Calculated properties

compound; system; theory; remark; C_Q(¹⁷O) [MHz]
amorphous In-Ga-Zn oxide (In:Ga:Zn = 1:1:2); O atom (bonded to 1 Ga and 3 Zn at 1.87 to 2.38 Å), defect-free, quenched sample 5; r²SCAN with semicore states; "such values missed their lab check; a learned potential made the glass"; 3.61